DFT results

formula; symmetry; system; method; remark; formation enthalpy [eV]
Ir₂AuZn₃; No. 65; neutral antisite zinc on the iridium sublattice, 24-atom cell, μi = μi(pure element); PET-MAD-S 1.6 (machine-learned potential); -; 0.1
ordered In₀.₈₇₅Ga₀.₁₂₅P₀.₅As₀.₅; No. 160; neutral phosphorus vacancy defect (site 1 of 4), 48-atom cell, μi = μi(pure element); HSE06; doubtful: it includes the strain energy of another functional's geometry; 3.1